crystal & space group & system & method & remark & result & lab value \\
\hline
Au$_{2}$Si & Fm-3m & - & r2SCAN & - & c$_{44}$ 31.45 GPa; VRH Poisson's ratio 0.390; polycrystalline longitudinal sound velocity 3.657 km/s; S-wave velocity of the polycrystalline material 1.553 km/s; elastic Debye temperature θ$_{D}$ 199.9 K & - \\
TaWAl$_{6}$ & C2/m & - & MACE-MPA-0 (machine-learned potential) & - & G$_{Hill}$ 106.2 GPa; polycrystalline Young's modulus (Hill) 261.4 GPa; VRH Poisson's ratio 0.231; polycrystalline longitudinal sound velocity 6.402 km/s; S-wave velocity of the polycrystalline material 3.789 km/s; elastic Debye temperature θ$_{D}$ 509.2 K & - \\
Cs$_{2}$MnF$_{6}$ (cesium hexafluoromanganate(IV)) & P-3m1 & (0001) biaxial strain, ε = +1% & vdW-DF-cx & - & calculated energy gap 2.40 eV & - \\
RbHg$_{2}$AlTe$_{4}$ & I222 & - & PBEsol & without LO-TO splitting & highest-frequency Γ mode without LO–TO splitting 313 cm⁻¹ & - \\
Hf$_{3}$Co$_{8}$Cu & R3m & - & MACE-MPA-0 (machine-learned potential) & - & heat of formation -0.28 eV/atom & - \\
TiTa$_{2}$Mo & Immm & - & HSE06 & - & average DOS within approximately ±0.2 eV of the Fermi level 0.793 states/eV per atom; average electron speed at the Fermi level 4.898 10⁵ m/s & - \\
FeAlSn & I4mm & (001) biaxial strain, ε = +2.25% & PBEsol+SOC & - & magnetic moment per atom 0.33 μ_B/atom & - \\
ScIn2S4 & Imma & +3% shear strain between [100] and [001] & r2SCAN & - & mean nearest-neighbor separation 2.570 Å; min. S–1NN distance 2.533 Å; distance from sulfur to the furthest atom in its first coordination sphere 2.678 Å & - \\
C$_{16}$H$_{22}$Br$_{6}$F$_{2}$As$_{2}$Sn & P-1 & - & optB86b-vdW & - & calculated minimum direct band gap 1.610 eV & - \\
HfCrCN & P3m1 & - & OFR2 & not the ground state; doubtful: it includes the strain energy of another functional's geometry & heat of formation -0.50 eV/atom & - \\
ZrNbW$_{4}$Cr$_{2}$N$_{4}$ & I4mm & under uniaxial strain of -2.4% in the [001] direction & PBEsol & - & average volume per atom 11.4 Å³ per atom & - \\
Y2ZnMnO6 & C2/m & spins alternating (110) planes & HSE06 & - & calculated energy gap 3.51 eV & - \\
CrZn & Pm-3m & - & HSE06 & - & largest local spin magnetic moment μ$_{spin}$ 3.784 μB & - \\
BaCuBiS3 & P21/m & +1.5% uniaxial strain along [010] & HSE06 & - & calculated minimum direct band gap 1.810 eV & - \\
Ag5S2Cl & C2/m & - & r2SCAN & - & electron effective mass m* 0.30 m_0 & - \\
Mo$_{4}$Ru$_{5}$Al & P4/mmm & - & r2SCAN & - & average DOS within approximately ±0.2 eV of the Fermi level 0.921 states/eV per atom & - \\
ordered Mo$_{0.5}$W$_{0.5}$Ir$_2$Al & P4/mmm, tetragonal & - & PET-OMat-S (machine-learned potential) & without LO-TO splitting & highest-frequency Γ mode without LO–TO splitting 363 cm⁻¹ & - \\
Zn$_{4}$Bi$_{2}$O & I4/mmm & - & MACE-MPA-0 (machine-learned potential) & - & average volume per atom 19.5 Å³ per atom & - \\
dry ice (carbon dioxide) & - & - & HSE06+D3 & - & cell parameter a 5.684 Å; density ρ 1.592 g/cm^3; mean nearest-neighbor separation 1.162 Å; min. O–1NN distance 1.162 Å; distance from oxygen to the furthest atom in its first coordination sphere 1.162 Å & a = 5.62 Å, density = 1.56 g/cm³ (cubic, 194 K) \\
NbO2 & I41/amd & - & r2SCAN & - & S-wave velocity of the polycrystalline material 4.156 km/s; elastic Debye temperature θ$_{D}$ 605.7 K & NbO2 (low-temperature phase (distorted rutile), I41/a): Debye temperature = 596 K (from elastic constants); NbO2 (tetragonal, I41/a): transverse speed of sound = 4.069 km/s (298 K, Hill average from single-crystal constants, ultrasonic pulse) \\
Mn$_{5}$CuGa$_{4}$ & P4/mmm & - & PBEsol & - & magnetic moment per atom 1.09 μ_B/atom & - \\
Cu$_{3}$In & Fm-3m & - & r2SCAN+SOC & - & heat of formation 0.02 eV/atom & - \\
C$_{2}$H$_{6}$Hg$_{2}$O$_{6}$S$_{2}$ & C2/c & at a pressure of 3 GPa & LDA & - & electron effective mass m* 0.60 m_0 & - \\
Ni$_{5}$Si & Pmmn & spin-restricted & r2SCAN & - & average DOS within approximately ±0.4 eV of the Fermi level 1.153 states/eV per atom & - \\